DFT results

DFT (r2SCAN) gives YCoSn in Pnma a current spin polarisation (positive for majority spin) of 0.0 %, a ħω_p (minimum over directions) of 1.38 eV, a plasma frequency maximized over polarization directions of 1.66 eV, a resistivity × mean free path (ρλ) of 44.7 10⁻¹⁶ Ω m², a ρλ along the best axis of 41.6 10⁻¹⁶ Ω m² and a ρλ along the worst axis of 50.1 10⁻¹⁶ Ω m².
DFT (r2SCAN) gives YPtGe in Pnma a current spin polarisation (positive for majority spin) of 0.0 %, a ħω_p (minimum over directions) of 3.54 eV, a plasma frequency maximized over polarization directions of 4.88 eV, a resistivity × mean free path (ρλ) of 17.7 10⁻¹⁶ Ω m², a ρλ along the best axis of 12.0 10⁻¹⁶ Ω m² and a ρλ along the worst axis of 25.7 10⁻¹⁶ Ω m².
DFT (r2SCAN) gives epsilon-Hf₃N₂ a current spin polarisation (positive for majority spin) of 0.0 %.
DFT (r2SCAN) gives infinite-layer CaCuO₂ a current spin polarisation (positive for majority spin) of 0.0 %, a ħω_p (minimum over directions) of 0.59 eV, a plasma frequency maximized over polarization directions of 5.28 eV, a resistivity × mean free path (ρλ) of 18.6 10⁻¹⁶ Ω m², a ρλ along the best axis of 12.5 10⁻¹⁶ Ω m² and a ρλ along the worst axis of 910.2 10⁻¹⁶ Ω m².
DFT (r2SCAN) gives CaRh₂P₂ in I4/mmm a current spin polarisation (positive for majority spin) of 0.0 %.
DFT (r2SCAN) gives Hf₂InC MAX phase in P6₃/mmc a current spin polarisation (positive for majority spin) of 0.0 %, a ħω_p (minimum over directions) of 2.07 eV, a plasma frequency maximized over polarization directions of 4.94 eV, a resistivity × mean free path (ρλ) of 20.3 10⁻¹⁶ Ω m², a ρλ along the best axis of 15.1 10⁻¹⁶ Ω m² and a ρλ along the worst axis of 67.7 10⁻¹⁶ Ω m².
DFT (r2SCAN) gives shandite-type Rh₃Pb₂S₂ a current spin polarisation (positive for majority spin) of 0.0 %, a ħω_p (minimum over directions) of 2.60 eV, a plasma frequency maximized over polarization directions of 2.81 eV, a resistivity × mean free path (ρλ) of 23.0 10⁻¹⁶ Ω m², a ρλ along the best axis of 21.4 10⁻¹⁶ Ω m² and a ρλ along the worst axis of 26.7 10⁻¹⁶ Ω m².
DFT (r2SCAN) predicts that La₃Ru in Pnma has a current spin polarisation (positive for majority spin) of 0.0 %, a ħω_p (minimum over directions) of 1.68 eV, a plasma frequency maximized over polarization directions of 1.86 eV, a resistivity × mean free path (ρλ) of 32.6 10⁻¹⁶ Ω m², a ρλ along the best axis of 28.5 10⁻¹⁶ Ω m² and a ρλ along the worst axis of 35.9 10⁻¹⁶ Ω m².
r2SCAN+rVV10 predicts that ThTe in P6̄m2 has a current spin polarisation (positive for majority spin) of 0.0 %.
r2SCAN+rVV10 predicts that Lu₅Ni₂Sb in I4/mcm has a current spin polarisation (positive for majority spin) of 0.0 %, an rms Fermi velocity of 2.25 10⁵ m/s, a ħω_p (minimum over directions) of 1.99 eV, a resistivity × mean free path (ρλ) of 26.7 10⁻¹⁶ Ω m², a ρλ along the best axis of 23.2 10⁻¹⁶ Ω m² and a ρλ along the worst axis of 28.9 10⁻¹⁶ Ω m².
DFT (r2SCAN) gives YMgSn in Pnma a current spin polarisation (positive for majority spin) of 16 %, a ħω_p (minimum over directions) of 2.16 eV, a plasma frequency maximized over polarization directions of 3.06 eV, a resistivity × mean free path (ρλ) of 28.2 10⁻¹⁶ Ω m², a ρλ along the best axis of 23.8 10⁻¹⁶ Ω m² and a ρλ along the worst axis of 38.6 10⁻¹⁶ Ω m².
DFT (r2SCAN) predicts that ThPt₃ in Pm3̄m has a current spin polarisation (positive for majority spin) of 0.0 %.